amorphous germanium-antimony-sulfur (35 at.% Ge, 25 at.% Sb and 40 at.% S) by r2SCAN+rVV10 (remark: a learned potential made the glass) => mass per unit volume 4.316 g/cm³, elastic modulus 31.791 GPa, average coordination number 2.977, mean bond length ⟨d⟩ 2.479 Å, formation energy per atom (E<sub>form</sub>) -0.097 eV/atom
amorphous Fe72P12B11W5 by DFT (r2SCAN) (remark: a learned potential made the glass) => volumetric mass density 7.94 g/cm³
amorphous Fe85P10Co5 by DFT (r2SCAN) (remark: a learned potential made the glass; some cells are partly ordered) => volumetric mass density 7.42 g/cm³
amorphous Sn<sub>17.2</sub>Ga<sub>10.3</sub>W<sub>5.6</sub>O<sub>66.8</sub> by r2SCAN+rVV10 (remark: a learned potential made the glass) => volumetric mass density 6.36 g/cm³
amorphous antimony-tellurium-selenium (40 at.% Sb, 28 at.% Te and 32 at.% Se) by r2SCAN+rVV10 (remark: a learned potential made the glass) => volumetric mass density 5.53 g/cm³
amorphous IZO (In:Zn = 68:32) by r2SCAN+rVV10 (remark: a learned potential made the glass) => volumetric mass density 6.58 g/cm³
amorphous Hf86Ti14 oxide by r2SCAN+rVV10 (remark: a learned potential made the glass) => volumetric mass density 8.90 g/cm³
amorphous Ti<sub>19.3</sub>Pb<sub>15.1</sub>Nb<sub>3.4</sub>O<sub>62.2</sub> by r2SCAN+rVV10 (remark: a learned potential made the glass) => volumetric mass density 6.08 g/cm³
amorphous indium-germanium-tellurium (20 at.% In, 24 at.% Ge and 56 at.% Te) by r2SCAN+rVV10 (remark: a learned potential made the glass) => volumetric mass density 5.72 g/cm³
amorphous germanium-antimony-selenium (31 at.% Ge, 31 at.% Sb and 38 at.% Se) by r2SCAN+rVV10 (remark: a learned potential made the glass) => volumetric mass density 5.19 g/cm³
amorphous Hf0.66Ba0.18Al0.16O1.74 by r2SCAN+rVV10 (remark: a learned potential made the glass) => mass per unit volume 7.701 g/cm³, elastic modulus 112.590 GPa, mean cation coordination number 6.243, mean bond length ⟨d⟩ 2.234 Å, formation energy per atom (E<sub>form</sub>) -3.590 eV/atom
amorphous Si<sub>25.2</sub>B<sub>4.2</sub>Al<sub>3.1</sub>Y<sub>2.4</sub>O<sub>65</sub> by r2SCAN+rVV10 (remark: a learned potential made the glass) => mass per unit volume 2.443 g/cm³, elastic modulus 62.276 GPa, mean cation coordination number 4.014, mean bond length ⟨d⟩ 1.682 Å, formation energy per atom (E<sub>form</sub>) -2.988 eV/atom